Formula & Space group & Theory & Volume per atom [Å³ per atom] \\
\hline
AuHf$_{4}$C$_{2}$N & R-3m, #166 & PBEsol & 13.9 \\
Li4Hf3S8 & R-3m & r2SCAN+rVV10 & 19.7 \\
AlCo$_{3}$Fe$_{2}$ & Cmmm, #65 & r2SCAN & 11.4 \\
TaLiO$_{2}$ & P6$_{3}$/mmc, #194 & r2SCAN & 9.5 \\
NiMg$_{4}$Ca$_{7}$O$_{12}$ & P3m1, #156 & PBE0 & 11.8 \\
Sc$_{16}$Pt$_{15}$FeO$_{56}$ & C2/m, #12 & r2SCAN & 10.9 \\
Zn16Hf7ZrO32 & C2/m & r2SCANh & 12.7 \\
Al$_{2}$BiS$_{4}$ & P4/nnc, #126 & r2SCAN & 24.8 \\
PtSmSi & I4$_{1}$md, #109 & r2SCAN & 20.8 \\
Hg2In2Te & R-3m & r2SCAN+rVV10 & 28.2 \\
ZnMg$_{3}$O$_{4}$ & Pm-3m, #221 & HSE06 & 9.4 \\
NbIn$_{17}$Se$_{27}$ & P1, #1 & r2SCAN+rVV10 & 26.0 \\